Calculated properties

Calculations on monoclinic ordered HfTe₁.₅S₁.₅ in #6 with r2SCAN+rVV10 yield a magnetic moment of 0.00 μB per atom.

With r2SCAN+rVV10, we obtain for skippenite (Bi2TeSe2) in R-3m a magnetic moment of 0.00 μB per atom.

With r2SCAN+rVV10, we obtain for CdAlSbSe in I212121 a magnetic moment of 0.00 μB per atom.

With r2SCAN+U, we obtain for monoclinic Hg₂Mn₃O₈ in #12 a magnetic moment of 0.00 μB per atom.

With r2SCAN meta-GGA, we obtain for Hf2PSe2 in R-3m a magnetic moment of 0.00 μB per atom.

With r2SCAN meta-GGA, we obtain for cubic Fe₄B in #221 a magnetic moment of 2.15 μB per atom. Measurements on Fe4B (amorphous) find a saturation moment per atom of 1.6 μB (approximate value, per Fe atom).

Calculations on Ag2CdSiS4 in I-42m with r2SCANh yield a magnetic moment of 0.00 μB per atom.

With r2SCAN+rVV10, we obtain for HgSnSe in Cmme a magnetic moment of 0.00 μB per atom.

Calculations on tetragonal Nb₈RhSi₂Sb₄ in #121 with r2SCAN meta-GGA yield a magnetic moment of 0.00 μB per atom.

Calculations on Sc2Se3 in Fddd with r2SCAN meta-GGA yield a magnetic moment of 0.00 μB per atom.

Calculations on orthorhombic Li₂PtO₂ in #71 with HSE06 hybrid DFT yield a magnetic moment of 0.00 μB per atom.

Calculations on tetragonal CaMg₄Au₂ in #136 with r2SCAN meta-GGA yield a magnetic moment of 0.00 μB per atom.

Calculations on monoclinic Ba₃Pd₄Sb₄ in #12 with r2SCAN meta-GGA yield a magnetic moment of 0.00 μB per atom.

Calculations on TaOsTe4 in Pmn21 with r2SCAN+rVV10 yield a magnetic moment of 0.00 μB per atom.

Calculations on Ag2ZnGeS4 in Pc with r2SCAN meta-GGA yield a magnetic moment of 0.00 μB per atom.

With r2SCAN meta-GGA, we obtain for Mn2TeO6 in P42/mnm a magnetic moment of 0.00 μB per atom.

Calculations on orthorhombic VAlB in #63 with r2SCAN meta-GGA (remark: the magnetic order is undecided) yield a magnetic moment of 0.08 μB per atom.

Calculations on orthorhombic Ga₃PSe₃ in #31 with r2SCAN meta-GGA yield a magnetic moment of 0.00 μB per atom.

With r2SCAN meta-GGA, we obtain for CoPdAs4 in P2/m a magnetic moment of 0.00 μB per atom.

With r2SCAN meta-GGA, we obtain for monoclinic ordered Zr₀.₅Ti₂.₅N₂ in #12 a magnetic moment of 0.00 μB per atom.

With r2SCAN meta-GGA, we obtain for rhombohedral In₃HfO₆ in #148 a magnetic moment of 0.00 μB per atom.

Calculations on orthorhombic Sc₂Mo in #63 with r2SCAN meta-GGA yield a magnetic moment of 0.00 μB per atom.

Calculations on shandite-type Ni₃Tl₂S₂ with r2SCAN+rVV10 (remark: the magnetic order is undecided) yield a magnetic moment of 0.06 μB per atom.

Calculations on Y4RuIn3 in P4/mmm with r2SCAN meta-GGA (remark: the magnetic order is undecided) yield a magnetic moment of 0.05 μB per atom.